Simulation summary

[rigid-ion Morse (force field)] Sn2CaBaO6 (Pm, monoclinic) (remark: doubtful): lowest optical-branch frequency at the BZ center (negative for an imaginary mode) = 15.93 1/cm
[SevenNet-l3i5 (machine-learned potential)] MnAuSi (F-43m, cubic): lowest optical-branch frequency at the BZ center (negative for an imaginary mode) = 85.45 1/cm